Computed values

Compound, Space group, Case, Theory, Remark, Lowest principal elastic dipole moment (positive sign: defect expands the lattice) [eV], Middle principal value of the elastic dipole tensor Pij (positive = expands the crystal) [eV], Maximum eigenvalue of the elastic dipole tensor Pij (positive = expansive) [eV]
alpha-MoSi2, I4/mmm, germanium-for-molybdenum substitution, r²SCAN, not checked against measurements, 3.7, 13.7, 13.7